First-principles data

monoclinic HfO2 (P21/c), La on Hf's site next to a vacancy of O, charge -2, spin 1/2, on the O site with 3 Hf at a mean 2.08 Å, about C1 symmetry, nucleus: Hf with 7 O at 2.10 to 2.24 Å, 3.27 Å from the atom with the most spin by PBEsol on HSE06 geometries (remark: hardly checked against measurements for such a metal; the orbital term is left out, and may be large; the isotropic part lacks core polarization) → ¹⁷⁷Hf Fermi contact hyperfine interaction -6.93 MHz, b(¹⁷⁷Hf) in A∥ = a + 2b 4.01 MHz